Compound	Space group	System	Functional	Remark	Result
Al3Sc	-	(132) surface, L12 structure, unreconstructed, vicinal to (111), second lowest-energy edge termination in PBEsol at midway chemical potentials, whose least coordinated atom is Al with 6 neighbours, with 0.33 fewer Sc atoms per period than the crystal and its terraces would have	r2SCAN+rVV10 on rescaled PBEsol geometries	not checked against measurements	work function 4.49 eV
NiAl (nickel monoaluminide)	Pm-3m, cubic	bound B–vacancy pair, with the vacancy on the Al site,, B coordination: 8 Ni + 6 Al, vacancy E_f included, reference states: α-B (rhombohedral) and pure Al	r2SCAN+rVV10 on rescaled r2SCAN geometries	not checked against measurements	E_sol (no ZPE) 2.31 eV
gaseous Ir(Me-amd)(C2H4)	-	name: (N,N'-dimethylacetamidinato)(ethylene)iridium	ωB97X-D3(BJ)	-	N-Ir-N bond angle 64 deg
alpha-molybdenum ditelluride	-	Zr_Mo	DD-RSH-CAM	-	max. stable charge state q 0.00 e; minimum stable charge state -2 e
Ta (tantalum metal)	Im-3m, cubic	[100] tensile test at a constant confining pressure of 4 GPa, other stresses relaxed, stress and strain measured from the hydrostatically compressed state	r2SCAN	-	true tensile stress at 1% strain 1.46 GPa; true tensile stress at 2.5% strain 3.71 GPa; true tensile stress at 5% strain 7.22 GPa; true tensile stress at 7.5% strain 9.75 GPa; true tensile stress at 10% strain 12.0 GPa; true tensile stress at 12.5% strain 13.6 GPa
amorphous Ga-Zn mixed oxide with a molar Ga-to-Zn ratio of 1:2	-	Ga atom (bonded to 4 O; 3.12 Å from the defect) at interstitial H (charge +1; as a hydroxyl; nearest metals Ga at 2.4 Å, Zn at 2.5 Å, Zn at 2.5 Å, Zn at 2.6 Å and Zn at 2.8 Å)	r2SCAN	not checked against measurements; a learned potential made the glass; includes a lasting rearrangement of the glass; without the cell's charged background, about 0.2 eV higher per unit of positive charge; with the core hole its sign may differ	initial-state Ga 1s core-level binding energy shift relative to the Ga average in the defect-free film -0.24 eV; defect-induced initial-state shift in the Ga 1s binding energy of the same atom 0.23 eV
pristine Mo(110)	-	tricarbonyl(trimethylenemethane)ruthenium adsorbed on a full inhibitor layer of 3-hexyne (bound by hexyne → C6H9* + ½ H2; 3.3 per nm²), cell footprint 1.54 nm²	transition-state theory on optB88-vdW//r2SCAN+rVV10	not checked against measurements; with estimated vibrations	log10 of the rate coefficient for molecular desorption in s⁻¹ at 150 °C 11.5; log10 of the rate coefficient for molecular desorption in s⁻¹ at 250 °C 12.7
amorphous HfO2 with 6.7 OH/nm²	-	reaction O-H* + Hf(OtBu)4 → O-Hf(OtBu)3* + tBuOH (Hf(OtBu)4 = tetrakis(tert-butoxo)hafnium) at a full inhibitor layer of bis(dimethylamino)dimethylsilane (bound by SiMe2(NMe2)2 + H* → SiC4H12N* + C2H7N; 1.7 per nm²), cell footprint 1.19 nm²	optB88-vdW//r2SCAN+rVV10	not checked against measurements; a surface atom is drawn up, over an unknown barrier; one patch of a glass that a learned potential made	reaction energy to the adsorbed products, relative to the separated reactants -0.29 eV; E(separated products) − E(separated reactants) 0.27 eV
gaseous InI⁺	-	doublet, cation of: indium monoiodide	ωB97X-D3(BJ)	the ion may have a lower form	In–I interatomic distance 2.615 Å
reaction BC* → B* + C* on Ru/Si-terminated CsCl-type RuSi(110)	-	-	harmonic transition-state theory on RPBE//rev-vdW-DF2	the surface itself rearranges	log10 of the forward rate constant in s⁻¹ at 200 °C -1.0; log10 of the forward rate constant in s⁻¹ at 300 °C 1.4; log10 of the forward rate constant in s⁻¹ at 400 °C 3.2
gas-phase dissociative electron attachment e⁻ + CrO2Me2 → CrO2Me⁻ + CH3	-	-	r2SCAN-D4//ωB97X-D3(BJ)	not checked against measurements; the double hybrid and the other functionals disagree	reaction threshold energy from thermochemistry at 0 K -0.04 eV
gas-phase reaction Pt(iPr-amd)2 → Pt(iPr-amd) + iPr-amd	-	iPr-amd: N,N'-diisopropylacetamidinato	r2SCAN-D4//PBE0-D3(BJ)	not checked against measurements	BDE at 298 K 428.7 kJ mol⁻¹